Simulation summary

Formula  System  Theory  Remark  Result
O vacancy near the interface of orthorhombic HfO$_{2}$(100) on amorphous SiO$_{2}$  depth 4.5 Å in o-HfO$_{2}$ (from interface 1), 3-fold Hf-coordinated site  DFT-HSE06  one site in one model  M$_{tot}$ (spin) for charge state -2 0.00 μ_B; d$_{min}$(Hf–Hf) across the vacancy, q = -2 3.06 Å
N_O near the a-HfO$_{2}$/a-InGa$_{3}$Zn$_{2}$O$_{8}$ interface  interface 1, depth 0.1 Å into a-InGa$_{3}$Zn$_{2}$O$_{8}$, CN(Hf) = 2, CN(In) = 1  DFT-HSE06  one site in one model  M$_{tot}$ (spin) for charge state -1 0.00 μ_B; N–Zn bond length, the shortest bond of the N atom, in charge state -1 1.917 Å; IAO partial charge on N (charge state -1) -1.14 e
interstitial H near the interface of orthorhombic Hf0.5Zr0.5O2(100) on amorphous SiO2  6.2 Å into the orthorhombic Hf0.5Zr0.5O2 from interface 2, bonded to 1 O at charge +1, bonded to 1 Hf + 1 Zr at charge -1  DFT-HSE06  one site in one model  M$_{tot}$ (spin) for charge state -1 0.00 μ_B; H–Zr bond length, the shortest bond of the H atom, in charge state -1 1.942 Å; IAO partial charge on H (charge state -1) -0.22 e
Si vacancy near the interface of nitrided SiO2 on Si0.75Ge0.25(110) strained to Si  at a depth of 8.5 Å in the Si$_{0.75}$Ge$_{0.25}$ from interface 1, with 3 Ge + 1 Si as nearest neighbors  DFT-HSE06  one site in one model  M$_{tot}$ (spin) for charge state +2 0.00 μ_B; minimum cross-vacancy Si-Ge distance, q = +2 3.75 Å
Ge monovacancy near the interface between HfO$_{2}$ and Ge(001)  4.7 Å inside the Ge from Ge/HfO$_{2}$ interface 1 (top (001) face of Ge), site with 4 bonds to Ge  DFT-HSE06  one site in one model  M$_{tot}$ (spin) for charge state -3 1 μ_B; d$_{min}$(Ge–Ge) across the vacancy, q = -3 3.03 Å; maximum Hirshfeld spin moment on a single atom (Ge), charge state -3 0.18 μ_B
one F atom on free-standing monolayer h-BN with a 21.8° tilt boundary of pentagons and heptagons, with B-B bonds  the relaxed defect's two sides differ, and one is called the upper, at the transition state for passing through  HSE06-D3(BJ) on r2SCAN+rVV10 geometries  bonds of the sheet break open  total spin magnetic moment 1 μ_B
chromium atom replacing tungsten in a free-standing 2H-WTe$_{2}$ monolayer  -  DFT-HSE06  may be a broken-symmetry spin state; such sites, shapes and spins missed their lab check  μ$_{spin}$, net, at charge +1 1 μ_B; μ$_{spin}$, net, at charge 0 0.0 μ_B; μ$_{spin}$, net, at charge -1 1 μ_B; μ$_{spin}$, net, at charge -2 2 μ_B
Si DB (3 N back-bonds) with As on the Si site, Si$_{3}$N$_{4}$ on polar GaN, near-interface  a-Si$_{3}$N$_{4}$/GaN(000$\bar{1}$) N-face, interface 2, 1.0 Å into the a-Si$_{3}$N$_{4}$  DFT-HSE06  one site in one model  M$_{tot}$ (spin) for charge state +1 1 μ_B; As–N bond length, the shortest bond of the As atom, in charge state +1 1.821 Å; IAO partial charge on As (charge state +1) 1.03 e; maximum Hirshfeld spin moment on a single atom (N), charge state +1 0.67 μ_B